monoclinic (P21/c) ZrO2 with V on 6.25% of the cation sites and N on 3.12% of the anion sites, stress-free, one quasi-random Zr30V2O62N2 cell
functional: DFT (PBEsol)
average low-frequency dielectric constant at constant strain: 21.5
lowest principal low-frequency permittivity at constant strain, electronic plus ionic: 18.4
intermediate principal static κ at fixed strain: 23.0
largest principal static dielectric constant at fixed strain: 23.2

polar orthorhombic (Pca21) ZrO2 with Ga on 3.12% of the cation sites and V on 3.12% of the cation sites, stress-free, one quasi-random Zr30GaVO64 cell, uniform polarization reversal with oxygen crossing the cation planes, through Pbcm
functional: r2SCAN+rVV10
transition-state volume per cation: 32.77 Å^3
calculated E_gap (at the transition state): 2.1 eV

polar orthorhombic (Pca21) HfO2 with La on 9.38% of the cation sites and V on 9.38% of the cation sites, stress-free, one quasi-random Hf26La3V3O64 cell
functional: DFT (LDA)
remark: not checked against measurements
BH: 93 GPa
G_VRH: 70 GPa

monoclinic ZrO2 [P21/c], Co on Zr's site, charge -2, spin 3/2, about C1 symmetry, nucleus: O with 3 Zr at 2.10 to 2.22 Å and 1 Co at 2.25 Å, 2.25 Å from the atom with the most spin
functional: r2SCAN on HSE06 geometries
¹⁷O CQ: -0.60 MHz
∫(ρ↑ − ρ↓) dV over the atom's Voronoi cell: 0.037 electrons

N-doped ZnSe (F-43m, 6.9×10²⁰ cm⁻³, 3.12% of Se sites substituted), non-SOC calculation, ordered array of neutral impurities, host at its undoped r2SCAN lattice constants
functional: DFT (r2SCAN)
remark: not checked against measurements
EV − EF (undoped host with the same number of holes in jellium): 0.143 eV

gaseous HfF2(NMe2)2, name: bis(dimethylamido)difluorohafnium
functional: binary-encounter-Bethe (BEB) theory on G0W0 levels//ωB97X-D3(BJ)
remark: not checked against measurements
total electron impact ionisation cross-section at 10 eV: 0.348 Å²
total electron impact ionisation cross-section at 12 eV: 1.01 Å²
total electron impact ionisation cross-section at 15 eV: 2.66 Å²
total electron impact ionisation cross-section at 20 eV: 7.48 Å²
total electron impact ionisation cross-section at 30 eV: 14.8 Å²
total electron impact ionisation cross-section at 50 eV: 21.2 Å²

niobium [Im-3m], diffusion of niobium-site tin via niobium vacancies, path: the lowest for long-range travel
functional: DFT (PBEsol)
remark: a rival form or path lies close; an unconfirmed saddle; this method missed its lab check
minimum eigenvalue of ΔPij = Pij(saddle) − ⟨Pij(ground state)⟩, averaged over orientations, P being the elastic dipole tensor (positive for expansion): -3.3 eV
second-largest eigenvalue of the migration dipole tensor P_sad − ⟨Pgs⟩, ground state averaged over its orientations, positive sign for dilation: 1.6 eV
maximum eigenvalue of the elastic dipole difference P_saddle − ⟨Pgs⟩, with ⟨ ⟩ the average over orientations (positive = expansive): 3.5 eV

the reaction Mo(CH2CHCH2)4* + O* → Mo(CH2CHCH2)3* + CH2CH(CH2)O* on Mo(110) precovered with 9.1 O per nm², 1.75 nm² cell
functional: harmonic transition-state theory on optB88-vdW//rev-vdW-DF2
remark: the same calculation in rev-vdW-DF2 missed its lab check on clean surfaces' barriers; the barrier may be far too high, as the path may not begin at the reactant's lowest pose; the path's real top is probably higher; only an estimate, as no saddle converged; may be too fast, as any rise to the separated fragments isn't counted
log10 of the forward rate constant in site⁻¹ s⁻¹ at 200 °C and unit coverages: -14.0
log10 of the forward rate constant in site⁻¹ s⁻¹ at 300 °C and unit coverages: -9.1
log10 of the forward rate constant in site⁻¹ s⁻¹ at 400 °C and unit coverages: -5.7

CHOH(a) → CH(a) + OH(a) on Ir(111) precovered with 5.8 × 10¹⁴ CH3C/cm², supercell area of 1.03 nm²
functional: r2SCAN+rVV10//rev-vdW-DF2
remark: not checked against measurements
ΔrE for separately adsorbed species: -0.34 eV

polar orthorhombic HfO2 (space group Pca2_1) with 3.12% of the cations replaced by Y and 1.56% of the anions replaced by H, fully relaxed, one Hf31YO63H SQS, uniform switching through the tetragonal P4_2/nmc structure
functional: r2SCAN+rVV10
remark: not checked against measurements
ferroelectric switching energy barrier: 79.2 meV per formula unit
energy of the switched state relative to the initial state, with the dopant sites unchanged: 7.1 meV per formula unit
½ΔP on switching, c-axis component: 52.1 μC cm⁻²

hydroxylated α-cristobalite SiO2(101) (single silanols, 4.9 OH/nm²), reaction O-H* + Si(NMe2)4 → O-Si(NMe2)3* + HNMe2 (first ligand exchange), cell area 1.63 nm²
functional: r2SCAN+rVV10
remark: charges from the smooth valence density
q_Bader(reacting O) at the TS: -1.55 e
q_Bader(reacting H) at the TS: 0.56 e
q_Bader(reacting Si) at the TS: 3.06 e
q_Bader(reacting N) at the TS: -1.42 e

CH4 adsorbed on the clean GaP(110) surface, molecularly adsorbed at 0.80 per nm²
functional: ωB97M-V//r2SCAN+rVV10
remark: the same calculation in r2SCAN+rVV10 missed its lab check
ΔE_ads (negative means binding): -0.23 eV

amorphous oxide of In and Ga in the atomic ratio 1:5, Ga atom (bonded to 5 O; 3.60 Å from the defect) at interstitial H (charge -1; as H on metal; nearest metals Ga at 1.6 Å, In at 2.0 Å, In at 3.3 Å, Ga at 3.4 Å and Ga at 3.5 Å)
functional: LAK on r2SCAN geometries
remark: such values missed their lab check; a learned potential made the glass; usually not the lowest form at this charge; the sign means little, as η is near 1
gallium-71 quadrupolar coupling C_Q: -21.4 MHz

amorphous phase of SrTiO3, reaction Ti-O + NH3 → Ti-NH2 + H-O of one molecule with one Ti-O bond, for one 1.83 Å bond taken as typical, with O (coordinated to 2 Ti and 2 Sr, at 90°, 94° and 129° to the bond) displaced from the attacked Ti (5-fold coordinated by O)
functional: r2SCAN on r2SCAN+rVV10 geometries
remark: barely checked against measurements; a learned potential made the glass; other bonds change too; probably about 0.2 eV too low, to judge by coupled cluster on molecules; the search is unsure in glasses with a metal; the attacked bond doesn't fully break
ETS (vs. free gas + empty glass): 2.02 eV

Sb-doped CdTe (F-43m, 4.5×10²⁰ cm⁻³, 3.12% of Te sites substituted), periodically repeated neutral impurity, at the pure host's r2SCAN+rVV10 lattice constants, SOC not included
functional: DFT (r2SCAN)
remark: not checked against measurements
E_VBM − EF: 0.097 eV
EC − EF: 1.220 eV

amorphous oxide of In and Ga in the atomic ratio 1:1, In atom (bonded to 5 O; 3.52 Å from the defect) at an O vacancy (charge +2; the missing O was bonded to 3 In and 1 Ga; nearest metals In at 2.4 Å, In at 2.4 Å, Ga at 2.5 Å, In at 2.6 Å and Ga at 3.1 Å)
functional: DFT (r2SCAN)
remark: such values missed their lab check, which had only other elements; a learned potential made the glass; includes a lasting rearrangement of the glass
C_Q (e²qQ/h) of ¹¹⁵In: -199 MHz
quadrupole asymmetry parameter η: 0.62

bare RuO2(110), etch step CF4(g) → CF3 (on 1 Ru) + F (on 1 Ru), where the CF3 is held only through its F, with no bond from its C to the surface (CF4 breaking its C-F bond), 1.18 nm² cell
functional: RPBE//r2SCAN+rVV10
remark: not checked against measurements; a far lower form of the product probably exists; its electronic state is in doubt; r2SCAN+rVV10's magnetism here may be an artefact
reverse activation energy: 0.06 eV

threefold-coordinated Si with two O and one Si neighbours and an unpaired dangling bond, near the SiO2/Si(111) interface, 1.4 Å into the amorphous SiO2 from interface 1, total charge 0, reaction: Si• + HF → Si-F + H
functional: DFT (r2SCAN)
remark: one path at one site in one model; the released atom ends up bonded, not free; only H's modes are counted, with one too many at the saddle; not checked against measurements
ZPE correction to the forward barrier (H): -0.005 eV
zero-point energy contribution to the forward reaction barrier for deuterium: -0.003 eV
ZPE correction to the reverse activation energy (H): -0.019 eV
ZPE(transition state) − ZPE(final state) for deuterium: -0.014 eV
zero-point energy correction to the reaction energy, with hydrogen: 0.015 eV
ZPE(final state) − ZPE(initial state), D isotope: 0.010 eV

monoclinic hafnium oxide [P21/c], F(O)–Lu(Hf), O site, CN = 3 (Hf), d_avg = 2.08 Å, M = 0 μB (q = 0), 1 μB (q = -1)
functional: DD-r2SCAN
remark: depends on the cell's size; the host also self-traps holes; such values missed their lab check
FWHM at 0 K of the luminescence from hole capture by a centre of charge -1: 0.56 eV

Ga2O3 (amorphous), O atom (bonded to 3 Ga; 3.33 Å from the defect) at interstitial H (charge -1; as a hydroxyl; nearest metals Ga at 2.4 Å, Ga at 2.6 Å, Ga at 3.0 Å, Ga at 3.4 Å and Ga at 3.4 Å)
functional: DFT (r2SCAN)
remark: such values missed their lab check; a learned potential made the glass; metals trap two of the electrons; includes a lasting rearrangement of the glass
C_Q (e²qQ/h) of ¹⁷O: 4.07 MHz
quadrupole asymmetry parameter η: 0.64

calcium fluoride [Fm-3m], Li(Ca)–V(Ca), in the energetically most favorable arrangement on its migration route
functional: DFT (PBEsol)
remark: the pair may not be bound; not checked against measurements
lowest diagonal component of the elastic dipole tensor in its principal axes, for charge state -3 and a Fermi level at the valence band edge (positive if it swells the crystal): 12.3 eV
intermediate principal value of the force dipole tensor (elastic dipole, positive for dilation of the crystal) in the -3 charge state, EF at the valence band top: 12.3 eV
largest principal elastic dipole component, q = -3, Fermi level referenced to and set at the VBM (positive sign for lattice dilation): 12.7 eV

reaction Ru(C6H6)(chd)* → Ru(C6H6)* + chd* on Al-terminated RuAl(100) precovered with 6.2 CH3 per nm², 1.61 nm² cell, chd: 1,3-cyclohexadiene
functional: RPBE//rev-vdW-DF2
remark: the path may rise further; only an estimate, as no saddle converged; further bonds break past the saddle
energy of the activated complex relative to the reactant in the gas phase: 6.35 eV

O vacancy in amorphous In–Ga–Zn–O with a cation ratio In:Ga:Zn of 1:3:6, independent structural model 8 with 154 atoms
functional: DD-PBE0 + transition-state theory with r2SCAN prefactors
remark: a learned potential made the glass; not checked against measurements
lg(D / cm² s⁻¹) at 100 °C, Fermi level at EC, with trapping at charge 0: -28.4

cobalt aluminide [Pm-3m], anti-site disordering, degree of long-range order 0.00 on a scale from 0 (random) to 1 (ordered), ferromagnetic initial guess
functional: DFT (PBEsol)
remark: the lattice partly rebuilt itself on relaxing; a cell changed shape, which a film might not allow
minimum Al–Al nearest-neighbor distance: 2.45 angstrom
d_min(Al–Co): 2.24 angstrom
minimum Co–Co nearest-neighbor distance: 2.24 angstrom